Simulation summary

Crystal; Case; Functional; Remark; Ez in the film (+z along the out-of-plane polarization) [MV/cm]
a shorted capacitor of polar (Pca21) Hf0.5Zr0.5O2 (001) between Mo(110) electrodes; 8 cation planes thick, ordered alloy, bcc Mo strained to fit the film, abrupt single-domain model, polarization counted from cubic fluorite, with Nb in place of all the outermost cations and 1/2 O added for each outermost cation at its top interface, polarized toward the top interface; LDA on r2SCAN+rVV10 geometries; not checked against measurements; 0.9
shorted capacitor of polar (Pca21) ZrO2 (001) on Ti-ended TiN(111) and under Mo(110); 8 cation planes thick, rock-salt TiN and bcc Mo strained to fit the film, abrupt single-domain model, polarization counted from cubic fluorite, polarized toward the top interface; r2SCAN+rVV10; not checked against measurements; 3.5
a shorted capacitor of wurtzite Al0.86B0.14N (0001) between N-ended NbN(111) electrodes; 8 cation planes thick, ordered alloy with zigzag chains of the rarer cation, rock-salt NbN strained to fit the film, single domain; PBEsol on r2SCAN+rVV10 geometries; "not checked against measurements; an electrode reconstructed; an interface reacted"; -5.4
short-circuited TiN(111)/HfO2(001)/TiN(111) capacitor with a polar Pca2_1 film and N-terminated electrodes; tFE = 8 cation layers, B1-TiN strained to the FE lattice, abrupt monodomain model, P vs. cubic fluorite; RPBE on r2SCAN+rVV10 geometries; "not checked against measurements; an electrode reconstructed"; 10.5